Relaxed structures from a DFT study of an ordered monolayer of the thiol C12H10S (R-SH → RS* + ½ H2, R = biphenyl-4-yl) on bare Rh(111)

They can include metastable forms, forms that only their symmetry keeps from distorting, and reference structures, such as a clean host or a free molecule. Many lattices were held, and may come from another functional. Learned potentials proposed many of the starting structures, and made any amorphous part.

A slab (24 C, 18 H, 28 Rh and 2 S atoms), relaxed in rev-vdW-DF2 with the first 14 atoms held:
72
Lattice="-6.6964 -6.9591 0 4.0178 -2.3197 0 0 0 36" pbc="T T F"
Rh -2.678 -7.732 1
Rh -4.018 -5.413 1
Rh -1.339 -5.413 1
Rh -2.679 -3.093 1
Rh 0 -3.093 1
Rh 2.679 -3.093 1
Rh 1.339 -0.773 1
Rh -5.357 -6.186 3.187
Rh -2.678 -6.186 3.187
Rh 0 -6.186 3.187
Rh -1.339 -3.866 3.187
Rh 1.339 -3.866 3.187
Rh 0 -1.546 3.187
Rh 2.679 -1.546 3.187
Rh 0.003 -4.637 5.33
Rh -0.003 -0.005 5.33
Rh -4.015 -6.961 5.362
Rh -1.338 -6.958 5.369
Rh -2.676 -4.641 5.373
Rh -1.343 -2.32 5.404
Rh 1.337 -2.317 5.402
Rh -4.009 -5.425 7.506
Rh -5.337 -7.735 7.578
Rh -2.674 -7.7 7.572
Rh -1.382 -5.446 7.589
Rh -2.673 -3.116 7.587
Rh 0.001 -3.094 7.585
Rh 2.668 -3.102 7.594
S -2.708 -9.226 9.238
S -0.052 -4.639 9.238
H -1.055 -2.273 10.553
C -3.013 -8.598 10.88
H 1.604 -2.227 10.865
C -0.281 -4.25 10.959
H -4.994 -5.608 11.149
C -0.771 -2.991 11.33
C 2.412 -1.774 11.446
C -1.971 -8.001 11.599
H -3.525 -3.829 11.659
C 0.083 -5.175 11.944
C -0.893 -2.671 12.676
C 2.181 -1.284 12.728
C -2.216 -7.527 12.884
H -1.285 -1.683 12.924
H 1.172 -1.339 13.142
C -0.038 -4.834 13.287
C -3.493 -7.622 13.468
H -1.397 -7.097 13.462
C -0.535 -3.579 13.694
H 0.286 -5.568 14.028
H -2.402 -5.385 14.549
C -3.771 -7.041 14.798
H 2.659 -3.504 14.804
C -0.675 -3.227 15.128
C -3.12 -5.867 15.218
H 1.463 -1.57 15.37
C -1.121 -1.954 15.542
C -4.714 -7.616 15.666
H -0.04 -5.162 15.875
C -0.367 -4.157 16.138
C -3.404 -5.295 16.457
H -2.88 -4.391 16.765
C -4.99 -7.047 16.908
C -1.252 -1.638 16.891
H 2.421 -2.961 17.174
C -4.339 -5.881 17.31
C -0.491 -3.84 17.488
H -5.721 -7.52 17.565
C -0.939 -2.578 17.877
H -0.244 -4.595 18.24
H -4.562 -5.43 18.28
H -1.045 -2.325 18.935

A slab (24 C, 18 H, 28 Rh and 2 S atoms), relaxed in rev-vdW-DF2 with the first 14 atoms held:
72
Lattice="-1.3393 6.9591 0 -5.3571 -4.6394 0 0 0 36" pbc="T T F"
Rh -5.357 -3.093 1
Rh -4.018 -0.773 1
Rh -1.339 -0.773 1
Rh -5.357 1.546 1
Rh -2.679 1.546 1
Rh -4.018 3.866 1
Rh -1.339 3.866 1
Rh -5.357 -1.546 3.187
Rh -2.679 -1.546 3.187
Rh -4.018 0.773 3.187
Rh -1.339 0.773 3.187
Rh -5.357 3.093 3.187
Rh -2.679 3.093 3.187
Rh -1.339 5.413 3.187
Rh -4.016 -2.321 5.336
Rh -5.347 -0.01 5.359
Rh -2.668 -0.011 5.385
Rh -6.693 2.321 5.358
Rh -4.025 2.315 5.378
Rh -1.338 2.327 5.385
Rh -2.683 4.632 5.359
Rh -2.685 1.533 7.532
Rh -5.379 -3.091 7.567
Rh -3.985 -0.773 7.594
Rh -1.358 -0.745 7.592
Rh -5.307 1.547 7.584
Rh -4.009 3.82 7.567
Rh -1.366 3.816 7.597
S -1.303 5.435 9.203
S -4.212 -2.265 9.305
H -1.441 1.386 10.402
C -5.057 -2.054 10.867
C -1.333 5.644 10.965
H -4.84 2.123 11.09
H -3.183 4.542 11.108
C -0.898 1.927 11.187
H -3.478 -0.76 11.574
C -5.683 1.703 11.648
C -2.424 5.108 11.656
C -4.369 -1.332 11.848
C -1.359 1.947 12.503
H -2.279 1.408 12.756
C -5.788 1.861 13.029
C -2.524 5.299 13.027
C -4.823 -1.347 13.158
C -0.628 2.59 13.52
H -5.019 2.429 13.561
H -3.375 4.874 13.562
C -1.529 5.986 13.745
H -4.293 -0.766 13.918
H -3.141 2.827 14.563
C -1.03 2.581 14.939
H -2.448 -0.499 15.173
C -1.653 6.11 15.212
C -2.369 2.733 15.331
H -4.909 1.143 15.611
H -4.362 -2.322 15.663
C -1.571 -0.644 15.809
C -5.407 -2.162 15.945
C -5.892 1.334 16.05
C -2.713 2.832 16.679
H -3.755 3.001 16.96
C -1.708 -0.586 17.193
C -5.753 -2.092 17.291
C -6.031 1.387 17.437
H -2.695 -0.41 17.631
C -1.728 2.743 17.663
C -1.928 6.224 18.015
H -4.978 -2.191 18.055
H -5.151 1.25 18.073
H -1.998 2.826 18.719
H -2.033 6.263 19.102

A slab (24 C, 18 H, 28 Rh and 2 S atoms), relaxed in rev-vdW-DF2 with the first 14 atoms held:
72
Lattice="-6.6964 -6.9591 0 4.0178 -2.3197 0 0 0 36" pbc="T T F"
Rh -2.678 -7.732 1
Rh -4.018 -5.413 1
Rh -1.339 -5.413 1
Rh -2.679 -3.093 1
Rh 0 -3.093 1
Rh 2.679 -3.093 1
Rh 1.339 -0.773 1
Rh -5.357 -6.186 3.187
Rh -2.678 -6.186 3.187
Rh 0 -6.186 3.187
Rh -1.339 -3.866 3.187
Rh 1.339 -3.866 3.187
Rh 0 -1.546 3.187
Rh 2.679 -1.546 3.187
Rh -4.021 -6.964 5.33
Rh -1.337 -2.317 5.33
Rh -1.339 -6.961 5.366
Rh -2.682 -4.638 5.372
Rh 0 -4.643 5.374
Rh 1.335 -2.319 5.403
Rh 4.016 -2.318 5.403
Rh -1.33 -5.424 7.509
Rh -2.662 -7.73 7.587
Rh -4.02 -5.372 7.579
Rh -2.723 -3.122 7.596
Rh 0.002 -3.118 7.588
Rh 2.676 -3.089 7.583
Rh 1.322 -0.785 7.591
S -4.009 -6.92 9.213
S -1.354 -2.324 9.22
H 1.98 -2.367 10.832
C -3.923 -6.559 10.947
H -1.803 -6.135 10.915
C -1.331 -2.083 10.978
H -6.028 -6.942 11.263
H -0.601 -4.071 11.415
C -2.705 -6.197 11.533
C 2.307 -3.163 11.507
C -5.078 -6.666 11.728
C -0.921 -3.113 11.833
C -2.656 -5.95 12.9
C 2.353 -2.96 12.88
C -5.01 -6.408 13.092
C -0.886 -2.891 13.206
H -1.687 -5.699 13.334
H 2.052 -1.981 13.253
H -5.935 -6.488 13.666
C -3.8 -6.045 13.721
H -0.531 -3.702 13.843
C -1.252 -1.653 13.772
H 2.137 -1.662 15.148
C -3.738 -5.784 15.181
H -1.605 -5.377 15.246
C -1.189 -1.408 15.236
H -5.85 -6.158 15.568
C -2.532 -5.435 15.818
H -0.449 -3.381 15.766
C 2.477 -2.478 15.788
C -4.883 -5.889 15.995
C -0.765 -2.406 16.135
C -2.474 -5.197 17.188
C 2.541 -2.245 17.159
C -4.826 -5.65 17.366
H -4.439 -8.222 17.543
C -0.71 -2.176 17.507
H -1.514 -4.954 17.647
H -1.723 -8.052 17.955
C -3.621 -5.298 17.975
C 2.95 -3.254 18.032
H -0.358 -2.969 18.17
H -3.575 -5.108 19.05
H 2.997 -3.073 19.108

A slab (24 C, 18 H, 32 Rh and 2 S atoms), relaxed in rev-vdW-DF2 with the first 16 atoms held:
76
Lattice="-6.6964 2.3197 0 -1.3393 -6.9591 0 0 0 36" pbc="T T F"
Rh -4.018 -5.413 1
Rh -1.339 -5.413 1
Rh -5.357 -3.093 1
Rh -2.679 -3.093 1
Rh -6.696 -0.773 1
Rh -4.018 -0.773 1
Rh -1.339 -0.773 1
Rh -5.357 1.546 1
Rh -2.679 -6.186 3.187
Rh -6.696 -3.866 3.187
Rh -4.018 -3.866 3.187
Rh -1.339 -3.866 3.187
Rh -5.357 -1.546 3.187
Rh -2.679 -1.546 3.187
Rh -6.696 0.773 3.187
Rh -4.018 0.773 3.187
Rh -2.679 -4.642 5.346
Rh -5.356 -0.005 5.347
Rh -5.364 -4.653 5.367
Rh -6.689 -2.325 5.359
Rh -4.02 -2.332 5.355
Rh -1.347 -2.333 5.37
Rh -2.669 -0.008 5.362
Rh -6.697 2.305 5.352
Rh -4.033 -5.45 7.517
Rh -1.322 -5.396 7.499
Rh -6.71 -0.811 7.519
Rh -4 -0.756 7.51
Rh -5.368 -3.075 7.595
Rh -2.691 -3.092 7.598
Rh -1.341 -0.754 7.6
Rh -5.365 1.544 7.592
S -4.028 -3.562 9.396
S -6.678 1.076 9.407
H -1.24 -5.178 9.68
H -3.078 -0.74 9.803
C -1.325 -5.659 10.67
C -4.147 -2.38 10.742
C -3.594 -1.095 10.708
C -6.7 2.228 10.789
H -1.334 -3.767 11.652
H -3.236 0.73 11.748
C -1.379 -4.849 11.798
C -3.672 -0.27 11.826
H -5.228 -3.823 11.946
C -4.78 -2.825 11.911
C -6.756 1.658 12.069
H -6.755 0.57 12.182
C -4.834 -2.001 13.029
C -4.276 -0.706 13.024
C -1.446 -5.401 13.094
C -1.452 -6.806 13.198
H -2.121 -2.74 13.248
H -4.157 -5.394 13.529
H -5.302 -2.396 13.933
C -1.87 -3.183 14.214
H -0.174 -0.33 14.175
C -4.288 0.136 14.244
C -1.507 -4.541 14.299
C -4.809 -5.682 14.355
H -2.271 -1.342 15.263
H -5.764 -1.053 15.312
C -1.968 -2.388 15.357
C -5.088 -0.198 15.355
C -4.776 -4.922 15.522
C -1.224 -5.062 15.577
H -4.121 -4.049 15.578
H -7.601 -3.78 15.686
C -5.048 0.556 16.527
C -5.556 -5.285 16.622
C -1.707 -2.929 16.618
C -1.325 -4.269 16.72
H -5.678 0.264 17.37
H -5.518 -4.697 17.543
H -1.796 -2.307 17.512
H -1.103 -4.705 17.697

A slab (24 C, 18 H, 32 Rh and 2 S atoms), relaxed in rev-vdW-DF2 with the first 16 atoms held:
76
Lattice="-5.3571 -9.2788 0 4.0178 -2.3197 0 0 0 36" pbc="T T F"
Rh -1.339 -10.052 1
Rh -2.679 -7.732 1
Rh 0 -7.732 1
Rh -1.339 -5.413 1
Rh 1.339 -5.413 1
Rh 0 -3.093 1
Rh 2.679 -3.093 1
Rh 1.339 -0.773 1
Rh -4.018 -8.505 3.187
Rh -1.339 -8.505 3.187
Rh -2.679 -6.186 3.187
Rh 0 -6.186 3.187
Rh -1.339 -3.866 3.187
Rh 1.339 -3.866 3.187
Rh 0 -1.546 3.187
Rh 2.679 -1.546 3.187
Rh -2.674 -9.282 5.341
Rh -4.02 -6.967 5.37
Rh -1.341 -6.961 5.371
Rh -2.682 -4.649 5.352
Rh 0.006 -4.649 5.369
Rh -1.338 -2.327 5.35
Rh 1.335 -2.319 5.374
Rh 4.016 -2.319 5.372
Rh 0.015 -7.738 7.515
Rh -1.322 -5.457 7.549
Rh 2.675 -3.085 7.518
Rh 1.306 -0.793 7.544
Rh -1.327 -10.069 7.593
Rh -2.683 -7.72 7.581
Rh 1.335 -5.403 7.589
Rh 0.021 -3.09 7.573
S -2.469 -9.148 9.346
S -1.327 -3.658 9.337
H 1.053 -2.192 10.135
H -2.348 -6.372 10.162
C -1.739 -8.351 10.774
C -0.961 -2.648 10.772
C 0.313 -2.092 10.936
C -1.885 -6.971 10.953
H -1.037 -10.205 11.658
H 1.112 -5.284 11.682
C -1.165 -9.125 11.793
C 2.114 -4.859 11.805
C -1.471 -6.374 12.137
C 0.64 -1.439 12.117
H -1.627 -5.298 12.241
H 1.652 -1.037 12.208
C -0.752 -8.513 12.974
C 2.458 -4.202 12.983
C -0.906 -7.126 13.187
C -0.279 -1.324 13.181
H -0.3 -9.144 13.74
H -3.288 -9.29 13.796
H -0.922 -4.441 13.823
H 1.697 -4.13 13.762
C -0.523 -6.483 14.47
C 0.099 -0.668 14.458
C -4.006 -9.319 14.619
C -0.597 -5.085 14.642
H -0.02 -8.333 15.5
H 2.267 -3.459 15.502
C -0.095 -7.247 15.575
C 3.247 -2.984 15.567
C -3.642 -8.72 15.824
H -2.658 -8.251 15.915
C -0.266 -4.483 15.855
H -0.346 -3.397 15.954
C 0.238 -6.645 16.787
C 3.608 -2.382 16.771
C -4.521 -8.726 16.909
C 0.153 -5.259 16.938
H 0.572 -7.269 17.621
H 2.903 -2.388 17.606
H -4.237 -8.255 17.854
H 0.407 -4.788 17.89

A slab (24 C, 18 H, 32 Rh and 2 S atoms), relaxed in rev-vdW-DF2 with the first 16 atoms held:
76
Lattice="-8.0357 4.6394 0 -2.6785 -4.6394 0 0 0 36" pbc="T T F"
Rh -2.679 -3.093 1
Rh -6.696 -0.773 1
Rh -4.018 -0.773 1
Rh -1.339 -0.773 1
Rh -8.036 1.546 1
Rh -5.357 1.546 1
Rh -2.679 1.546 1
Rh -6.696 3.866 1
Rh -5.357 -1.546 3.187
Rh -2.679 -1.547 3.187
Rh -9.375 0.773 3.187
Rh -6.696 0.773 3.187
Rh -4.018 0.773 3.187
Rh -1.339 0.773 3.187
Rh -8.036 3.093 3.187
Rh -5.357 3.093 3.187
Rh -6.697 -2.318 5.364
Rh -4.022 -2.321 5.354
Rh -1.341 -2.32 5.365
Rh -8.037 0.005 5.353
Rh -5.351 -0.002 5.397
Rh -2.681 0.004 5.354
Rh -6.701 2.319 5.354
Rh -8.031 4.635 5.396
Rh -8.038 1.549 7.524
Rh -2.681 1.545 7.523
Rh -2.691 -3.119 7.588
Rh -6.682 -0.75 7.589
Rh -4.059 -0.756 7.554
Rh -1.321 -0.755 7.594
Rh -9.41 -0.749 7.553
Rh -5.365 1.522 7.596
S -2.536 -1.628 9.297
S -5.211 3.009 9.301
H -4.395 0.46 10.494
H -7.958 3.576 10.494
C -1.757 -2.165 10.818
C -7.035 -2.042 10.823
C -4.139 1.264 11.191
C -8.53 2.953 11.189
H -3.471 -3.368 11.374
H -6.852 0.043 11.386
C -2.487 -2.998 11.675
C -6.68 -0.996 11.684
C -3.606 0.982 12.449
C -8.023 2.632 12.449
H -3.438 -0.06 12.738
H -7.039 3.009 12.742
C -1.953 -3.333 12.917
C -6.124 -1.294 12.926
C -5.951 -2.625 13.344
C -8.752 1.824 13.34
H -2.53 -3.969 13.592
H -5.863 -0.479 13.605
H -3.613 -1.837 14.518
H -8.27 -0.591 14.528
C -5.469 -2.93 14.714
C -8.253 1.564 14.713
C -4.235 -2.447 15.178
C -8.057 0.256 15.185
H -8.172 3.662 15.244
H -4.561 0.586 15.255
C -3.578 0.937 15.584
C -7.985 2.638 15.578
C -3.778 -2.765 16.458
C -7.558 0.027 16.469
H -2.797 -2.408 16.784
H -7.38 -0.999 16.802
C -3.138 0.647 16.876
C -7.518 2.409 16.873
C -4.569 -3.539 17.311
C -7.288 1.104 17.317
H -3.773 0.056 17.54
H -7.328 3.259 17.533
H -6.904 0.926 18.324
H -1.537 0.856 18.316

A slab (12 C, 9 H, 20 Rh and 1 S atoms), relaxed in rev-vdW-DF2 with the first 10 atoms held:
42
Lattice="-5.3571 -4.6394 0 4.0178 -2.3197 0 0 0 36" pbc="T T F"
Rh -1.339 -5.413 1
Rh -2.679 -3.093 1
Rh 0 -3.093 1
Rh 2.679 -3.093 1
Rh 1.339 -0.773 1
Rh -4.018 -3.866 3.187
Rh -1.339 -3.866 3.187
Rh 1.339 -3.866 3.187
Rh 0 -1.547 3.187
Rh 2.679 -1.547 3.187
Rh -2.68 -4.648 5.347
Rh -0.006 -4.653 5.364
Rh -1.342 -2.319 5.355
Rh 1.341 -2.324 5.359
Rh 0.001 -0.005 5.381
Rh -2.688 -3.06 7.522
Rh -0.009 -3.101 7.517
Rh -1.326 -5.401 7.606
Rh 2.689 -3.135 7.55
Rh 1.329 -0.783 7.591
S -2.7 -5.361 9.437
H 0.688 -2.921 9.928
C 2.708 -2.255 10.368
C 1.603 -3.111 10.504
H -4.69 -4.099 11.094
C 3.83 -2.452 11.189
C 1.633 -4.148 11.438
H 0.738 -4.763 11.559
C -0.169 -1.165 12.114
H -2.635 -4.394 12.248
C -1.27 -2.032 12.272
H 0.725 -1.306 12.725
C -2.023 -4.266 13.145
C -1.244 -3.104 13.29
H -2.588 -6.182 13.956
C -1.99 -5.279 14.103
C -0.427 -2.999 14.433
H 0.172 -2.099 14.593
C -1.166 -5.163 15.224
C -0.383 -4.017 15.384
H -1.129 -5.964 15.967
H 0.267 -3.916 16.256

A slab (12 C, 9 H, 20 Rh and 1 S atoms), relaxed in rev-vdW-DF2 with the first 10 atoms held:
42
Lattice="-5.3571 -4.6394 0 4.0178 -2.3197 0 0 0 36" pbc="T T F"
Rh -1.339 -5.413 1
Rh -2.679 -3.093 1
Rh 0 -3.093 1
Rh 2.679 -3.093 1
Rh 1.339 -0.773 1
Rh -4.018 -3.866 3.187
Rh -1.339 -3.866 3.187
Rh 1.339 -3.866 3.187
Rh 0 -1.547 3.187
Rh 2.679 -1.547 3.187
Rh -1.341 -6.953 5.349
Rh -2.653 -4.638 5.4
Rh -0.001 -4.641 5.353
Rh -1.331 -2.315 5.355
Rh 1.343 -2.307 5.358
Rh 2.681 -3.088 7.505
Rh 1.317 -0.783 7.513
Rh -2.685 -3.084 7.553
Rh -0.019 -3.086 7.58
Rh -1.397 -5.435 7.749
S 0.688 -4.23 9.403
H -3.9 -4.783 9.471
C -4.825 -4.264 9.817
C -0.792 -5.156 9.899
H -0.23 -1.469 10.645
C -0.299 -0.379 10.69
C -1.654 -4.535 10.857
H -1.676 -3.443 10.926
C -2.389 -5.296 11.743
C 2.993 -2.078 11.697
H 0.512 -3.288 11.886
H -2.981 -4.793 12.515
C 1.143 -3.465 12.758
C 2.417 -2.885 12.813
H -0.326 -4.698 13.737
C 0.674 -4.262 13.804
C -0.816 -0.778 13.959
H 0.185 -0.339 14.012
C 1.47 -4.481 14.93
C -1.284 -1.57 15.008
H -2.911 -2.789 15.747
H -0.648 -1.743 15.879

A slab (12 C, 9 H, 20 Rh and 1 S atoms), relaxed in rev-vdW-DF2 with the first 10 atoms held:
42
Lattice="-5.3571 -4.6394 0 4.0178 -2.3197 0 0 0 36" pbc="T T F"
Rh -1.339 -5.413 1
Rh -2.679 -3.093 1
Rh 0 -3.093 1
Rh 2.679 -3.093 1
Rh 1.339 -0.773 1
Rh -4.018 -3.866 3.187
Rh -1.339 -3.866 3.187
Rh 1.339 -3.866 3.187
Rh 0 -1.547 3.187
Rh 2.679 -1.547 3.187
Rh -1.341 -2.329 5.349
Rh -2.676 -4.643 5.36
Rh 0.001 -4.645 5.386
Rh 1.332 -2.333 5.361
Rh 4.015 -2.318 5.35
Rh 2.668 -3.059 7.515
Rh 1.328 -0.78 7.507
Rh -1.328 -5.454 7.552
Rh -2.685 -3.1 7.597
Rh 0.01 -3.076 7.614
S -1.364 -2.99 9.454
H -3.185 -5.349 9.813
C -2.268 -5.494 10.4
C -1.253 -4.526 10.368
C -0.155 -4.675 11.23
H 0.622 -3.907 11.235
H 2.388 -2.691 11.223
C 3.198 -1.961 11.246
C -0.073 -5.761 12.087
C -5.089 -4.44 12.124
H -1.604 -1.755 12.615
H -3.229 -3.5 12.752
C 0.338 -0.916 13.099
C -0.718 -1.835 13.246
H -3.044 -5.059 13.861
C 1.447 -1.074 13.958
C -0.68 -2.836 14.216
H -1.523 -3.524 14.315
C 1.484 -2.071 14.929
C 0.414 -2.957 15.071
H 2.365 -2.167 15.568
H 0.441 -3.741 15.831
